Compound  Space group  Method  Result  measured
double perovskite Sr2LuSbO6  P21/c  DFT-HSE06  calculated least direct gap 5.74 eV; calculated band gap with spin-orbit coupling 5.57 eV; density 6.88 g/cm³; energy above competing phases -70 meV/atom  Sr2LuSbO6 (cubic, Fm-3m): density = 6.9 g/cm³
KRh2As2  I4/mmm  r2SCAN, from the optical spectrum  plasma energy of the free electrons 3.39 eV  -